crystal	symmetry	case	method	remark	result
gaseous Ir(EtCp)(cod)	-	name: (1,5-cyclooctadiene)(ethylcyclopentadienyl)iridium	ωB97X-D3(BJ)	-	Hirshfeld charge on the Ir atom 0.19 e; Hirshfeld charge on the ethylcyclopentadienyl ligand 0.01 e; Hirshfeld charge on the 1,5-cyclooctadiene ligand -0.20 e
interfacial P in the Rh(111)/N-TiN(111) coincidence interface (N-terminated TiN)	-	most energetically favourable site, 1 impurity atom per 1.00 nm², cell matching 16:13, misorientation 13.9°, strain on TiN -0.4%/-0.4%	DFT (r2SCAN)	an idealized interface, with no sites tried inside the TiN	shortest P-Rh distance from the solute 2.32 Å; shortest P-N distance from the solute 2.85 Å; Bader charge of the P solute 0.17 e; Voronoi volume of the P solute 12.4 Å³
W_3 cluster on α-cristobalite SiO2(101) with 4.9 Si-CH3 groups per nm²	-	lowest in energy among the flat-lying isomers	r2SCAN+rVV10	the flat form isn't level	shortest W-W distance within the cluster 2.25 Å; shortest distance to a surface H atom 2.14 Å; net Bader charge on the cluster 0.11 e; net Hirshfeld spin moment on the cluster 0.1 μB; adhesion energy against the free cluster frozen in this shape (positive if bound) 0.66 eV
Ru(0001) (clean surface)	-	methoxo(methyl)bis(methylcyclopentadienyl)hafnium adsorbed on a full inhibitor layer of acetylacetone (enol) (bound by Hacac → C5H7O2* + ½ H2; 2.5 per nm²), less one molecule per cell,, surface cell area 1.57 nm², p = 10 Pa	transition-state theory on optB88-vdW//r2SCAN+rVV10	not checked against measurements; with estimated vibrations	log10 of the equilibrium fractional coverage by the intact molecule, ignoring reactions (250 °C) -3.6
monoclinic As2Se3	P21/c	interstitial B	G0W0@r2SCAN + r2SCAN+rVV10 relaxation energies	a lower state may be missing; not converged with the cell's size; not checked against measurements	transition level above valence band (+1/0) 1.14 eV; transition level above valence band (0/-1) 1.40 eV
monoclinic gallium oxide	-	O_i-H_i, most favourable atomic arrangement for each defect charge	DFT (r2SCAN)	not checked against measurements	relaxation volume (charge +1, Fermi level at the valence band top) 10.8 Å³; relaxation volume (charge +1, Fermi level at the conduction band bottom) 18.0 Å³; slope of the formation energy with tensile biaxial strain in the (001) plane (charge +1, Fermi level at the valence band top) -183 meV/%; slope of the formation energy with tensile strain under uniaxial stress along [100] (charge +1, Fermi level at the valence band top) -17 meV/%
isolated K⁰–Lu⁰ atom pair	-	minimum-energy electronic state among those found	scalar-relativistic r2SCAN	-	energy of the next electron configuration found above the lowest (0.7 Å apart) 0.29 eV; energy of the next electron configuration found above the lowest (0.8 Å apart) 0.54 eV; energy of the next electron configuration found above the lowest (0.9 Å apart) 0.82 eV; energy of the next electron configuration found above the lowest (1 Å apart) 0.54 eV; energy of the next electron configuration found above the lowest (1.1 Å apart) 0.60 eV; energy of the next electron configuration found above the lowest (1.2 Å apart) 0.57 eV
monoclinic ZrO2 (P21/c) alloyed with La and Nb at 6.25% and 6.25% of the metal sites, respectively	-	in-plane cell vectors of the polar phase's (001) plane scaled by 0% biaxial strain, own orientation of lowest energy, one special quasi-random Zr28La2Nb2O64 cell	r2SCAN+rVV10	not checked against measurements	computed band gap (counting any defect levels) 3.54 eV
isolated P⁰–Zn⁰ atom pair	-	lowest-energy state found, with respect to the isolated atoms	scalar-relativistic CCSD(T)	not checked against measurements	interaction energy (0.2 Å apart) 8565.9 eV; interaction energy (0.25 Å apart) 5359.6 eV; interaction energy (0.3 Å apart) 3499.8 eV; interaction energy (0.35 Å apart) 2352.7 eV; interaction energy (0.4 Å apart) 1635.8 eV; interaction energy (0.45 Å apart) 1178.9 eV
dissociative attachment of a free electron to an isolated HfS molecule producing Hf and S⁻	-	-	B2GP-PLYP-D3(BJ)//ωB97X-D3(BJ)	not checked against measurements; includes a large, rough spin-orbit shift; an atom's spin-orbit lowering may be too small	thermochemical threshold energy at 0 K 4.10 eV
otherwise Br-covered Si(001)-2×1	-	reaction AsH3(g) → AsH2* + H* (dissociative adsorption) at the two atoms of one dimer (bare Si and bare Si), 2.36 nm² cell	HSE06-D3(BJ)//r2SCAN+rVV10	not checked against measurements	adsorption energy before reaction (negative if bound) -1.39 eV; reaction energy (from the separated reactants to the product) -2.74 eV
monoclinic HfO2, space group P21/c, doped with magnesium (3.12% of cation sites) and containing 1.56% compensating oxygen vacancies	-	in-plane cell vectors of the polar phase's (001) plane scaled by +3% biaxial strain, own orientation of lowest energy, one special quasi-random Hf31MgO63 cell	DFT-LDA	not checked against measurements	energy relative to the polar Pca21 film -117.6 meV per formula unit
wurtzite AlN alloyed with Ca and Hf at 8.33% and 8.33% of the cation sites, respectively	-	(0001)-oriented film at +3% biaxial strain, single Al40Ca4Hf4N48 special quasirandom structure	DFT (PBEsol)	not checked against measurements	lattice constant a 3.307 Å; lattice constant c 4.899 Å
monoclinic Hf0.5Zr0.5O2, space group P21/c, doped with lanthanum (6.25% of cation sites) and containing 1.56% compensating oxygen vacancies	-	in-plane cell vectors of the polar phase's (001) plane scaled by +2% biaxial strain, own orientation of lowest energy, one special quasi-random Hf15Zr15La2O63 cell	DFT (r2SCAN)	not checked against measurements	energy relative to the polar Pca21 film -52.2 meV per formula unit
[NbOCl(OH)3(H2O)]⁻(aq) + Cl⁻(aq) + H⁺(aq) ⇌ [NbOCl2(OH)2(H2O)]⁻(aq) + H2O	-	-	r2SCAN-D4/SMD//B3LYP-D4 with no outer waters and a literature proton hydration energy	not checked against measurements, and ωB97M-V/SMD's mean absolute error on binding constants is 8.1 log units	log10 of the equilibrium constant at 25 °C 8.6
an isolated pair of neutral Mg and V atoms	-	lowest electronic state found, classical scattering by the repulsive part of the potential, by centre-of-mass energy	scalar-relativistic r2SCAN	not checked against measurements	momentum-transfer cross section (at 100 eV) 3.03 Å²; momentum-transfer cross section (at 300 eV) 1.64 Å²; momentum-transfer cross section (at 1000 eV) 0.730 Å²; momentum-transfer cross section (at 3000 eV) 0.327 Å²
gallium arsenide (GaAs)	-	Si_Ga-O_As, charge 0, atom: Ga with 1 O at 1.97 Å and 3 As at 2.43 to 2.58 Å, 2.0 Å from the defect	DFT (r2SCAN)	-	Bader charge of Ga (ground state) 0.93 e; change in the Bader charge of Ga (from the perfect crystal) 0.26 e
molybdenum disilicide (MoSi2)	No. 139	Ni_Si	PBEsol + defect scattering theory	not checked against measurements; only the initial slope, as a whole at.% may add far less; may not be converged with the cell's size; it's magnetic in only some functionals	residual resistivity in the dilute limit (averaged over directions) 190 μΩ cm per at.%
low-density a-InGaZnO4 (ρ = 5.24 g/cm³)	-	O atom (neighbours Ga at 1.81 Å (which has 4 O), Zn at 1.89 Å (3 O), In at 2.08 Å (5 O)), sample 4, generated by quenching, no defect introduced	HSE06 ΔSCF on r2SCAN geometries	not checked against measurements; a learned potential made the glass	core-level O 1s binding-energy shift (relative to its element's mean in the defect-free film) 0.65 eV
pentatitanium trisilicide (Ti5Si3)	No. 193	Ti_i	DFT (r2SCAN)	not checked against measurements; its lowest form is Ti on Si's site plus Si interstitial; a lower path may exist; uses lower magnetic states in which it wasn't relaxed	migration volume (in the basal plane) 2.9 Å³; Vineyard attempt frequency (in the basal plane) 31 THz; magnitude of the saddle's imaginary frequency (in the basal plane) 1.3 THz
cluster of 6 Ru atoms on the bare monoclinic HfO2(-111) surface	-	lowest-energy geometry found, no chemical reaction with the support	DFT (PBEsol)	the same calculation in r2SCAN+rVV10 missed its lab check; rests on an intact structure that is metastable against reacting with the surface	binding energy per atom against isolated adatoms (positive if bound) 1.97 eV; energy to detach one atom as an isolated adatom 2.85 eV
amorphous Al2O3 surface bearing 7.2 OH groups per nm²	-	reaction O-H* + MoCl5 → O-MoCl4* + HCl at a full inhibitor layer of methanesulfonic acid (bound by MeSO3H + OH* → CH3SO3* + H2O; 3.6 per nm²), surface cell area 1.11 nm², p = 10 Pa	transition-state theory on optB88-vdW//r2SCAN+rVV10	not checked against measurements; a surface atom is drawn up, over an unknown barrier; an unconfirmed saddle; one patch of a glass that a learned potential made; other bonds change too; the slab has a lower form; with estimated vibrations	log10 of the net rate per site in s⁻¹, ignoring competing reactions (250 °C) -9.1; log10 of the net rate per site in s⁻¹, ignoring competing reactions (400 °C) -7.6; log10 of the net rate per site in s⁻¹, ignoring competing reactions (550 °C) -6.6
Cl⁻ production by DEA to gas-phase CFCl2 with CFCl as the neutral fragment	-	-	CCSD(T)//ωB97X-D3(BJ)	not checked against measurements	thermochemical threshold energy at 0 K -1.10 eV
the gas-phase ion-pair formation e⁻ + Al(EtCp)Me → Al(EtCp)⁺ + CH3⁻ + e⁻	-	-	B2GP-PLYP-D3(BJ)//ωB97X-D3(BJ)	not checked against measurements	thermochemical threshold energy at 0 K 8.43 eV